Compound, Space group, Case, Method, Remark, Defect formation enthalpy ΔHf [eV]
SnIn2GeP4, Fmm2, "neutral P vacancy (site 1 of 2), 32-atom cell, from the pure elements", HSE06, doubtful: it includes the strain energy of another functional's geometry, 0.44
YGaAl6N8, P-42m, "neutral Al vacancy (site 2 of 3), 32-atom cell, from the pure elements", PBEsol, -, 8.53
ScZrPd6, P4/mmm, "neutral Zr monovacancy (V_Zr), 32-atom simulation cell, with respect to the elemental phases", PET-OMAD-S (machine-learned potential), -, 4.76
PtGaAl4, Fddd, "neutral Pt interstitial, 24-atom cell, from the pure elements", r2SCAN+SOC, -, -0.48
MoCoPt14, P4/mmm, "neutral Co on the Pt site (Co_Pt) (site 1 of 5), 32-atom simulation cell, with respect to the elemental phases", r2SCAN, -, -0.61
Sr2ScZrO6, P21/c, "neutral Zr monovacancy (V_Zr), 40-atom simulation cell, with respect to the elemental phases", r2SCAN, -, 18.65
SrLaIr, P3m1, "neutral native La interstitial (La_i), 27-atom simulation cell, with respect to the elemental phases", GAM, doubtful: it includes the strain energy of another functional's geometry, 0.98
BaTlO6I, P312, "neutral Cu interstitial defect (Cu_i), 27-atom simulation cell, with respect to the elemental phases", r2SCAN+D3(BJ)-ATM, doubtful: a label or description may not fit the structure that was computed, 0.47
In6AlP5Sb2, R3m, "neutral In monovacancy (V_In) (site 1 of 6), 42-atom simulation cell, with respect to the elemental phases", LDA, doubtful: it includes the strain energy of another functional's geometry, 1.96
SrY3Zn4, P4/mmm, "neutral Y monovacancy (V_Y) (site 3 of 3), 32-atom simulation cell, with respect to the elemental phases", PET-OMAD-S (machine-learned potential), -, 2.32
Sn6Ge7Si3, Pm, "neutral Si interstitial, 32-atom cell, from the pure elements", r2SCAN, -, 2.29
Mg2Pt5Sb, Pbam, "neutral Mg monovacancy (V_Mg), 32-atom simulation cell, with respect to the elemental phases", MACE-MPA-0 (machine-learned potential), -, 2.48
ZrTi3C2S2, P3m1, "neutral Zr monovacancy (V_Zr), 32-atom simulation cell, with respect to the elemental phases", PBEsol, -, 4.93
YRhAu2, P4/mmm, "neutral Y monovacancy (V_Y), 32-atom simulation cell, with respect to the elemental phases", r2SCAN, -, 4.02
CsCO3, R-3c, "neutral Cs monovacancy (V_Cs), 40-atom simulation cell, with respect to the elemental phases", PBEsol, "doubtful: the cells may be in different spin or electronic states, so their differences needn't come from the stated change", 3.54
Pt9ZnIn2, P4/mmm, "neutral Pt monovacancy (V_Pt) (site 1 of 4), 24-atom simulation cell, with respect to the elemental phases", r2SCAN+SOC, doubtful: it includes the strain energy of another functional's geometry, 1.69
NiAg5Cu6Sn4, Pm, "neutral Ag vacancy (site 4 of 5), 32-atom cell, from the pure elements", HSE06, doubtful: it includes the strain energy of another functional's geometry, 0.17
TaMo2N3, P-31m, "neutral N monovacancy (V_N), 36-atom simulation cell, with respect to the elemental phases", TM, doubtful: it includes the strain energy of another functional's geometry, 2.30
CuCoAs, P4/nmm, "neutral Co-on-Cu antisite, 24-atom cell, from the pure elements", PBEsol, -, -0.10
CuH3NCl, I213, "neutral Cl monovacancy (V_Cl), 48-atom simulation cell, with respect to the elemental phases", HSE06, doubtful: it includes the strain energy of another functional's geometry, 3.89
La3AlO, Pm-3m, "neutral Al on the La site (Al_La), 40-atom simulation cell, with respect to the elemental phases", AM05, doubtful: it includes the strain energy of another functional's geometry, 2.08
Pd7Ag, Fm-3m, "neutral Ag on the Pd site (Ag_Pd) (next to 2 Ag and 10 Pd), in the palladium-rich limit, using a cell of 32 atoms", PBEsol, -, -0.01
InGaSeTe, P3m1, "neutral O interstitial defect (O_i), 36-atom simulation cell, with respect to the elemental phases", r2SCAN+D3(BJ), -, -2.03
LaN2, I4/mmm, "neutral N monovacancy (V_N), in the lanthanum-rich limit, using a cell of 24 atoms", r2SCAN, -, -1.85
Mg3ZrPt2, Pmc21, "neutral C interstitial defect (C_i), 24-atom simulation cell, with respect to the elemental phases", HSE06, doubtful: it includes the strain energy of another functional's geometry, 0.86
TiPt12In3, P4/mmm, "neutral Pt monovacancy (V_Pt) (site 3 of 5), 32-atom simulation cell, with respect to the elemental phases", LDA, doubtful: it includes the strain energy of another functional's geometry, 1.77
K2TeI4, I4/mmm, "neutral K monovacancy (V_K), 28-atom simulation cell, with respect to the elemental phases", PBEsol, -, 3.21
SrNi2TeO6, R3, "neutral Ni vacancy (site 2 of 2), 40-atom cell, from the pure elements", HSE06, doubtful: it includes the strain energy of another functional's geometry, 4.91
Y2RhPt5, Pbam, "neutral Pt on the Y site (Pt_Y), 32-atom simulation cell, with respect to the elemental phases", HSE06, doubtful: it includes the strain energy of another functional's geometry, 4.63
KTe3O6F, R-3, "neutral K monovacancy (V_K), 44-atom simulation cell, with respect to the elemental phases", r2SCAN+D4, doubtful: it includes the strain energy of another functional's geometry, 5.41
Sr5Ag3, Fmmm, "neutral native Sr interstitial (Sr_i), in the strontium-rich limit, using a cell of 32 atoms", r2SCAN+D3(BJ), -, 1.67
Ta2W3MoN6, Cm, "neutral N monovacancy (V_N) (next to 1 Ta and 5 W), 36-atom simulation cell, with respect to the elemental phases", r2SCAN+SOC, doubtful: it includes the strain energy of another functional's geometry, 0.36